Formula & Space group & Method & Calculated minimum direct band gap [eV] & Calculated density [g/cm^3] & Decomposition energy ΔE$_{d}$ (compound minus competing phases) [meV per atom] \\
\hline
Mn$_{2}$SiO$_{6}$ & Pbcn & HSE06 hybrid DFT & 2.95 & 5.07 & 107 \\